Calculated properties

rev-vdW-DF2 run on lone hafnium adatom on otherwise adsorbate-free β-Mo2N(001) finished: shortest distance to an N atom at the transition state of the lowest-barrier hop = 2.47 angstrom, adatom z coordinate at the saddle point of the easiest hop, with the clean surface's topmost atom at z = 0 = 1.64 angstrom, Bader charge at the saddle point of the lowest-barrier hop = 0.71 e, size of the adatom's Hirshfeld spin moment at the activated state of the easiest hop = 0.00 μ_B
r2SCAN+rVV10 run on a single Al adatom on bare β-Si3N4(0001) (remark: the program warned about an electronic state; the surface is metastable, as it has a lower form) finished: shortest distance to an N atom at the transition state of the lowest-barrier hop = 1.94 angstrom, adatom z coordinate at the saddle point of the easiest hop, with the clean surface's topmost atom at z = 0 = 0.31 angstrom, Bader charge at the saddle point of the lowest-barrier hop = 1.87 e, size of the adatom's Hirshfeld spin moment at the activated state of the easiest hop = 0.52 μ_B
r2SCAN+rVV10 run on single Ge adatom on monolayer h-BN finished: nearest-neighbor N distance at the lowest-energy site = 2.34 angstrom, z_ad − z_top(clean) at the lowest-energy site = 2.54 angstrom, q_Bader at the most stable adsorption site = 0.02 e, abs(m_s) of the adatom from Hirshfeld partitioning, lowest-energy adsorption site = 1.59 μ_B